Q: What does r²SCAN give for the (114) facet of D022 VPd3 (I4/mmm)?
A: The surface energy per unit area is 1.89 J m-2.

Q: What does r²SCAN+U give for FeSc3O6 (P1)?
A: The volume per atom is 11.5 Å^3/atom.